Crystal & Space group & Case & Method & Remark & Formation energy [eV/atom] \\
\hline
Cu2SiTe3 & Fdd2 & - & r2SCAN meta-GGA & doubtful: it includes the strain energy of another functional's geometry & -0.11 \\
CsIF & I4/mmm & - & mBEEF & doubtful: it includes the strain energy of another functional's geometry & -2.03 \\
Y3AgAl3Ge2 & P-62m & - & PET-OMat-S (machine-learned potential) & - & -0.66 \\
monoclinic La4Zn4Al3In & #6 & - & MACE-MPA-0 (machine-learned potential) & - & -0.44 \\
monoclinic ordered Mo0.375W0.625N & #12 & - & r2SCAN meta-GGA & - & -0.36 \\
hexagonal YCuPb & #186 & - & r²SCAN+rVV10 & doubtful: it includes the strain energy of another functional's geometry & -0.53 \\
orthorhombic Ga2GeO5 & #58 & - & PBEsol+D3(BJ) & doubtful: it includes the strain energy of another functional's geometry & -1.84 \\
triclinic As5P3 & #1 & - & GGA-PBEsol & doubtful: it includes the strain energy of another functional's geometry & 0.08 \\
monoclinic CuRuBr6 & #12 & atomically thin sheet, layer number N = 1 & rVV10 & - & -0.44 \\
Sn5Si3C4Ge4 & Cm & - & DFT-LDA & doubtful: it includes the strain energy of another functional's geometry & 0.39 \\
cubic RuCo2Al & #225 & - & GGA-PBEsol & - & -0.12 \\
ScTiPt & P-62m & - & mBEEF & doubtful: it includes the strain energy of another functional's geometry & -0.98 \\